Calculated properties

Compound & Space group & Case & Method & Remark & Result \\
\hline
InGaZnO$_4$ & #10 & v$_\text{Zn}$ center, Ga and Zn ordered in rows, charge -1, spin 1/2, about Cs symmetry, nucleus: O with 3 In at 2.20 to 2.21 Å, with the most spin & DD-PBE0 on HSE06 geometries & this charge is never the stable one & isotropic ¹⁷O hyperfine coupling a -51.1 MHz; axial ¹⁷O hyperfine coupling b (A∥ = a + 2b) -124 MHz; quadrupole coupling eQVzz/h of ¹⁷O -13.7 MHz; net spin on the atom (in its Voronoi cell) 0.839 electrons \\
amorphous SiO$_2$ surface with 4.1 OH groups per nm² & - & band of the O-H stretch of weakly hydrogen-bonded OH bonded to Si (2 modes per cell) at the reacting site before the step O-H* + O-HfCl3* → (O)2HfCl2* + HCl (earlier: HfCl4 binds at O-H and loses Cl as HCl), 1.5 nm² cell & r2SCAN+rVV10 & one small patch, and a learned potential made the glass & mean length of the stretching bonds 0.965 Å; Cartesian force constant between the bond's two atoms (along the bond) 47.8 eV/Å²; hydrogen-bond length from H to Cl 2.49 Å \\